Computed values

Crystal & System & Method & Remark & Result \\
\hline
defect complex of N_O and H near the interface of amorphous Al2O3 on amorphous In3GaZn2O8 & 0.1 Å into the amorphous In3GaZn2O8 from interface 1 & HSE06 & one site in one model; the glass itself may hold the carrier; the passivant doesn't stay bonded at the defect; includes a wider rearrangement of the stack; its depth differs with its charge; this method missed its lab check & transition level above valence band of amorphous In3GaZn2O8 (+5/0) 1.80 eV \\
oxygen interstitial near the heterointerface of an amorphous HfO2 film on amorphous In3GaZn2O8 & 5.1 Å into the amorphous HfO2 from interface 1, bonded to 3 Hf + 1 O at charge +2, bonded to 3 Hf at charge -2 & r2SCAN & one site in one model; a metastable level in HSE06; the glass itself may hold the carrier; the defect moves or rebonds away from this site; the same calculation in HSE06 missed its lab check & transition level above valence band of amorphous In3GaZn2O8 (0/-1) 0.31 eV \\